Ga3PtSn2Y3 (space group #157) by DFT-HSE06 => density of electronic states g(E) within roughly 0.4 eV on either side of the Fermi level 0.396 states/eV per atom
(11-20) CoInNi2Sb surface (space group #187), 4.1 Å thick film by optB88-vdW => work function Φ 4.31 eV
FeO4S (space group #31) by DFT-HSE06 (remark: not the ground state) => highest spin moment of any atom 3.616 Bohr magnetons; vs observed: FeO4S (orthorhombic, Cmcm): ordered moment 4.1 μB (for Fe, 4.2 K)
MnFe3PtPd, (110) film, about 8 Å thick (on the ordered crystal's own axes), with Ni for the outermost Mn by DFT-PBEsol (remark: doubtful) => magnetic moment per atom 1.83 μ_B/atom
(010) CaCuIn2 surface (space group #63), 5.3 Å thick film by DFT-PBEsol (remark: doubtful: the average over energy may be far from the value at the Fermi level itself, and can even change the other way) => density of electronic states g(E) within roughly 0.2 eV on either side of the Fermi level 0.594 states/eV per atom
As2La4STe (space group #74) by DFT-HSE06 => density of electronic states g(E) within roughly 0.4 eV on either side of the Fermi level 0.335 states/eV per atom
TaRh3, (0001) film, about 11 Å thick, with Cu for the outermost Rh by HSE12s => calculated bandgap 0.00 eV
ordered W0.25Mo0.75Se2 (space group #44), neutral native Mo interstitial, 24-atom supercell, referenced to the pure elements by DFT (LDA) (remark: doubtful: it includes the strain energy of another functional's geometry) => formation energy E_f 2.79 eV
Pt2Pd2Sn, (100) film, about 9 Å thick ({100} on the underlying tetragonal axes), with Co for the outermost Pd by DFT-PBEsol => magnetic moment per atom 0.30 μ_B/atom
Bi2OSr4 (space group #11) by DFT-HSE06 => calculated maximum gap around the Fermi energy 0.529 eV, calculated highest occupied to lowest unoccupied eigenvalue gap 0.529 eV
CoAlF6 (space group R-3), (10-10) surface, 7.2 Å film by HSEsol (remark: doubtful: this k-mesh is coarse for a metal) => electron affinity χ 7.72 eV
Al2Co16Nb5Ti (space group #69) by DFT-r2SCAN (remark: doubtful: the average over energy may be far from the value at the Fermi level itself, and can even change the other way) => density of electronic states g(E) within roughly 0.4 eV on either side of the Fermi level 0.693 states/eV per atom
(010) GeSi2Sn3 surface (space group #8), 6.4-Å-thick slab passivated with hydrogen by HISS (remark: doubtful: this k-mesh is coarse for a metal) => ionisation energy 5.21 eV
Au4Si4Y3 (space group #71), neutral Si antisite on the Au site (4-fold site), calculated in a cell of 33 atoms by DFT-PBEsol => density of electronic states g(E) within roughly 0.4 eV on either side of the Fermi level 0.342 states/eV per atom
Cr4Ru (space group I4/m), (100) surface, 12.8 Å film by DFT-r2SCAN => γ_surf 3.22 J/m²
S2SnTe2W (space group #8), isolated sheet, 1L by DFT-r2SCAN (remark: doubtful: it includes the strain energy of another functional's geometry) => enthalpy of formation -0.10 eV/atom